Crystal & System & Theory & Remark & Binding energy of occupied level 13 (counted from the highest, with levels of like energy grouped) [eV] & Binding energy of occupied level 14 (counted from the highest, with levels of like energy grouped) [eV] \\
\hline
gaseous CrBr3 & name: chromium tribromide & G0W0@ωB97X-D3(BJ)//ωB97X-D3(BJ) & not checked against measurements & 24.2 & 24.4 \\